Within SevenNet-l3i5 (machine-learned potential), MgGa2Te4 (I422) is found to have a wavenumber of the lowest-lying optical phonon at the Brillouin zone centre (negative if imaginary) of -131.0 cm⁻¹.

IrTa (Cmcm) was studied in HSE03, where its wavenumber of the lowest-lying optical phonon at the Brillouin zone centre (negative if imaginary) equals 115.5 cm⁻¹.

Zr5N4 (I4/m) was studied in MACE-MPA-0 (machine-learned potential), where its wavenumber of the lowest-lying optical phonon at the Brillouin zone centre (negative if imaginary) equals 138.4 cm⁻¹.

Within SevenNet-l3i5 (machine-learned potential), Cd3Mg4Se5Te2 (R3m) is found to have a wavenumber of the lowest-lying optical phonon at the Brillouin zone centre (negative if imaginary) of 27.39 cm⁻¹.

CaAuMg3 (I4mm) was studied in MACE-MPA-0 (machine-learned potential), where its wavenumber of the lowest-lying optical phonon at the Brillouin zone centre (negative if imaginary) equals 84.85 cm⁻¹.

Zn2Pt3Mg3 (Immm) was studied in SevenNet-0 (machine-learned potential), where its wavenumber of the lowest-lying optical phonon at the Brillouin zone centre (negative if imaginary) equals 61.23 cm⁻¹.

Cd4Sb2Te (I4/mmm) was studied in PET-OMAD-S (machine-learned potential), where its wavenumber of the lowest-lying optical phonon at the Brillouin zone centre (negative if imaginary) equals -47.18 cm⁻¹.

NiPd4In (Cmmm) was studied in PET-OMat-S (machine-learned potential), where its wavenumber of the lowest-lying optical phonon at the Brillouin zone centre (negative if imaginary) equals 112.8 cm⁻¹.

Within GGA-PBEsol, Al6N2P3As (P3m1) is found to have a wavenumber of the lowest-lying optical phonon at the Brillouin zone centre (negative if imaginary) of 47.51 cm⁻¹.

Within GGA-PBEsol, SnAu6Sr2 (C2/m) is found to have a wavenumber of the lowest-lying optical phonon at the Brillouin zone centre (negative if imaginary) of 42.76 cm⁻¹.

Within HSE06+D3(BJ), C9H6FeO8 (P-1) (P = 0.5 GPa) is found to have a wavenumber of the lowest-lying optical phonon at the Brillouin zone centre (negative if imaginary) of 39.27 cm⁻¹.

C8H12N4 (P-1) (at 1 GPa) was studied in rVV10, where its wavenumber of the lowest-lying optical phonon at the Brillouin zone centre (negative if imaginary) equals 87.56 cm⁻¹.

MnCrV8 (C2/m) was studied in GGA-PBEsol, where its wavenumber of the lowest-lying optical phonon at the Brillouin zone centre (negative if imaginary) equals 135.1 cm⁻¹.

Hg3AsCl3 (Pm) was studied in PET-OMAD-S (machine-learned potential), where its wavenumber of the lowest-lying optical phonon at the Brillouin zone centre (negative if imaginary) equals 15.46 cm⁻¹.

calcium orthovanadate (Ca3V2O8) (C2) was studied in PET-OMAD-S (machine-learned potential) (remark: doubtful), where its wavenumber of the lowest-lying optical phonon at the Brillouin zone centre (negative if imaginary) equals -40.60 cm⁻¹.

NiTiHf2Si4 (Pmm2) was studied in PET-OMat-S (machine-learned potential), where its wavenumber of the lowest-lying optical phonon at the Brillouin zone centre (negative if imaginary) equals 40.01 cm⁻¹.

Within SevenNet-l3i5 (machine-learned potential), VPbF6 (R-3m) is found to have a wavenumber of the lowest-lying optical phonon at the Brillouin zone centre (negative if imaginary) of -39.95 cm⁻¹.

Co3Ni2Cu2 (R3m) was studied in EAM (force field), where its wavenumber of the lowest-lying optical phonon at the Brillouin zone centre (negative if imaginary) equals 54.95 cm⁻¹.

Lu3O (P6322) was studied in GGA-PBEsol, where its wavenumber of the lowest-lying optical phonon at the Brillouin zone centre (negative if imaginary) equals 80.29 cm⁻¹.

LaGaSbBi (C222_1) was studied in PET-MAD-S 1.6 (machine-learned potential), where its wavenumber of the lowest-lying optical phonon at the Brillouin zone centre (negative if imaginary) equals 29.14 cm⁻¹.

Within PET-OMat-S (machine-learned potential), Mo8W (I4/mmm) is found to have a wavenumber of the lowest-lying optical phonon at the Brillouin zone centre (negative if imaginary) of 118.2 cm⁻¹.

InLaMg2Si (I4mm) was studied in PET-MAD-S 1.6 (machine-learned potential), where its wavenumber of the lowest-lying optical phonon at the Brillouin zone centre (negative if imaginary) equals 104.6 cm⁻¹.

Within GGA-PBEsol, RuGaH6 (R-3) is found to have a wavenumber of the lowest-lying optical phonon at the Brillouin zone centre (negative if imaginary) of -655.5 cm⁻¹.

In3B2P5 (R-3m) was studied in MACE-MPA-0 (machine-learned potential) (remark: doubtful: it relaxed to a cell whose proportions differ from the given one's by over 8%), where its wavenumber of the lowest-lying optical phonon at the Brillouin zone centre (negative if imaginary) equals -46.33 cm⁻¹.

Within GGA-PBEsol, W2ZrTaC4 (P2/m) is found to have a wavenumber of the lowest-lying optical phonon at the Brillouin zone centre (negative if imaginary) of -89.07 cm⁻¹.

Within PET-OMat-S (machine-learned potential), Be4MgSSe4 (R3m) is found to have a wavenumber of the lowest-lying optical phonon at the Brillouin zone centre (negative if imaginary) of 44.37 cm⁻¹.

Within r2SCAN+D3(BJ), carbon dioxide (CO2) (Pbcn) (P = 4.5 GPa) is found to have a wavenumber of the lowest-lying optical phonon at the Brillouin zone centre (negative if imaginary) of -43.30 cm⁻¹.

Within GGA-PBEsol, AuRh6Cr (P4/mmm) is found to have a wavenumber of the lowest-lying optical phonon at the Brillouin zone centre (negative if imaginary) of 86.91 cm⁻¹.

Within GGA-PBEsol, AgPt4Eu (F-43m) (remark: not the ground state) is found to have a wavenumber of the lowest-lying optical phonon at the Brillouin zone centre (negative if imaginary) of 60.58 cm⁻¹.

Within GGA-PBEsol, Zn5CdS5Se (P3m1) is found to have a wavenumber of the lowest-lying optical phonon at the Brillouin zone centre (negative if imaginary) of 30.50 cm⁻¹.

Within GGA-PBEsol, C6H28N6S6Ge2 (P-1) (at the lattice parameters of C6H28N6S6Sn2) is found to have a wavenumber of the lowest-lying optical phonon at the Brillouin zone centre (negative if imaginary) of 41.40 cm⁻¹, a ⟨ε∞⟩ of 3.323 and a zero-frequency electronic refractive index (directional average) of 1.823.

Within PET-OMat-S (machine-learned potential), PbPtCoU2 (Pmc2_1) is found to have a wavenumber of the lowest-lying optical phonon at the Brillouin zone centre (negative if imaginary) of 43.99 cm⁻¹.